First-principles data

compound & system & functional & remark & activation barrier relative to the adsorbed state [eV] & apparent activation energy relative to the separated reactants [eV] & ΔE, separated reactants → adsorbed products [eV] & reaction energy including product desorption, relative to the separated reactants [eV] & E$_{des}$ of the gaseous product [eV] \\
\hline
methylated amorphous SiO2 (a model of SiOCH), with 2.8 Si-CH3 and 1.4 OH per nm², carrying the product of O-H* + WCl5 → O-WCl4* + HCl & reaction WCl4* + H2 → WHCl3* + HCl, 1.45 nm² cell & HSE06-D3(BJ)//r2SCAN+rVV10 & not checked against measurements; one patch of a glass that a learned potential made; the reference surface relaxed to a lower form; the slab may have a lower form & 0.95 & 0.90 & 0.51 & 0.89 & 0.38 \\